FrK2AgAu2Sb2 (space group C2/m) was studied in DFT-PBEsol, where its shear modulus (Hill average) equals 11.88 GPa, its Young's modulus (Hill average) equals 30.18 GPa, its median energy of the optical transitions equals 2.597 eV, its Poisson's ratio (Hill average) equals 0.271 and its longitudinal speed of sound in a polycrystal equals 2.336 km/s.
monoclinic ordered PtSe1.8Te0.2 (space group Cm) (-3.6% uniaxial strain parallel to [001]) was studied in GAM, where its density of states within about 0.4 eV of the Fermi level equals 0.291 states/eV per atom.
Within DFT-PBEsol, Pd2PtHg2O8 (space group C2/m) is found to have a median energy of the optical transitions of 3.226 eV and a hole mass (harmonic mean over directions) of 3.432 m_e.
Within PBEsol+DMFT, CuSiO3 (space group Pmma) (-2.4% biaxial strain in the (001) plane, other dimensions held) (remark: not the ground state) is found to have a largest lasting moment of a d shell in the paramagnet of 0.853 μB and a largest instantaneous moment of a d shell of 0.934 μB.
TiMo3S2Te6 (space group P3m1) (at 3 GPa) was studied in rev-vdW-DF2, where its volume equals 22 Å³ per atom.
trigonal Rh3Zn2Sb (space group P-3m1) was studied in rSCAN (remark: doubtful: it includes the strain energy of another functional's geometry), where its formation energy equals -0.5 eV per atom.
rhombohedral In2Al3N3P2 (space group R3m) (-3% uniaxial strain parallel to [0001]) was studied in DFT-r2SCAN, where its lattice constant a equals 3.546 Å, its lattice constant c equals 43.38 Å, its density equals 4.371 g/cm³, its mean distance to the nearest neighbour equals 2.049 Å, its shortest distance from N to its first shell of neighbours equals 1.860 Å and its longest distance from N to its first shell of neighbours equals 2.164 Å.
rhombohedral HgZn6Te7 (space group R3m) was studied in DFT-PBEsol, where its formation energy equals -0.4 eV per atom.
Within DFT-PBEsol, hexagonal CePt2Zn3 (space group P6/mmm) is found to have a lattice constant a of 5.263 Å, a lattice constant c of 4.280 Å, a density of 11.75 g/cm³, a mean distance to the nearest neighbour of 2.694 Å, a shortest distance from Zn to its first shell of neighbours of 2.625 Å and a longest distance from Zn to its first shell of neighbours of 2.631 Å.
Within PET-OMat-S (machine-learned potential), orthorhombic Sc3CuO (space group Cmcm) (+1% uniaxial strain parallel to [100]) is found to have a volume of 16 Å³ per atom.
orthorhombic AgCu2 (space group Cmcm) ([100], [010] shear strain component = +1.5%) was studied in DFT-PBEsol, where its computed band gap equals 0.0 eV.
MgAl2ZrO6 (space group P-3m1) was studied in SevenNet-0 (machine-learned potential), where its shear modulus (Hill average) equals 65.66 GPa, its Young's modulus (Hill average) equals 174.6 GPa, its elastic constant C11 equals 236.3 GPa, its elastic constant C12 equals 108.9 GPa, its elastic constant C13 equals 152.8 GPa and its elastic constant C33 equals 243.0 GPa.